First-principles data

## Sc<sub>2</sub>C<sub>3</sub>N<sub>6</sub> in C2/m, #12
r2SCAN results
average bond length from Sc to its 7 closest atoms: 2.293 Å